* gas-phase dissociative ionization e⁻ + GaMeF2 → GaF2⁺ + CH3 + 2 e⁻: PBE0-D3(BJ)//ωB97X-D3(BJ) (remark: not checked against measurements) thermochemical threshold energy at 0 K 12.53 eV
* gas-phase dissociative ionization e⁻ + ZnMe(NMe2) → ZnMe + NMe2⁺ + 2 e⁻: r2SCAN-D4//ωB97X-D3(BJ) (remark: not checked against measurements; a ground state's spin is unsure; the ion is taken intact, though it has a lower isomer) thermochemical threshold energy at 0 K 11.36 eV